DFT results

At the HISS level, extra H atom at an interstitial site near the amorphous Y2O3/amorphous SiO2 interface (site in a-SiO2 at 3.9 Å from interface no. 1, bound to 1 O in the +1 state and to 1 Si in the -1 state) (remark: one site in one model; its depth differs with its charge; the same calculation in HSE06 missed its lab check) shows a trap energy ET − EV for the +1/-1 transition, with respect to the a-Y2O3 valence band of 3.52 eV.